Simulation summary

With r2SCAN+rVV10, we obtain for the reaction O-H* + ZnEt2 → O-ZnEt* + C2H6 (first ligand exchange) on hydroxylated m-HfO2(001) (7.6 bridging OH nm⁻²) (in-plane supercell area 1.06 nm²) a Bader charge of the reacting O atom at the transition state of -1.30 e, a Bader charge of the reacting H atom at the transition state of 0.45 e, a Bader charge of the reacting Zn atom at the transition state of 1.02 e and a Bader charge of the reacting C atom at the transition state of -0.39 e.

With r2SCAN+rVV10, we obtain for the reaction triazole → C2H2N3* + H* (by N-H scission, opening one of the surface's Si-O bonds; triazole = 1,2,4-triazole) on SiOCH model surface of methylated a-SiO2 (2.8 Si-CH3/nm², 1.4 OH/nm²) (in-plane cell area 1.45 nm²) (remark: one patch of a glass that a learned potential made; the slab may have a lower form) a Bader charge of the reacting O atom at the transition state of -1.56 e, a Bader charge of the reacting Si atom at the transition state of 3.23 e and a Bader charge of the reacting H atom at the transition state of 0.60 e.

Calculations on the reaction O-H* + MoO2Cl2 → O-MoO2Cl* + HCl at a full inhibitor layer of acetylacetone (enol) (bound by Hacac + OH* → C5H7O2* + H2O; 3.6 per nm²) on amorphous Al2O3 with 7.2 OH per nm² (1.11 nm² cell) with r2SCAN+rVV10 (remark: one patch of a glass that a learned potential made; the slab has a lower form) yield a Bader charge of the reacting O atom at the transition state of -1.30 e, a Bader charge of the reacting H atom at the transition state of 0.49 e, a Bader charge of the reacting Mo atom at the transition state of 2.56 e and a Bader charge of the reacting Cl atom at the transition state of -0.56 e.